Calculated properties

Within an optimally tuned hybrid with spin-orbit coupling, In6MoO12 (R-3) is found to have a computed band gap of 3.86 eV.
Within r²SCAN, orthorhombic PdGe is found to have a magnetization M of 0.00 μ_B/atom.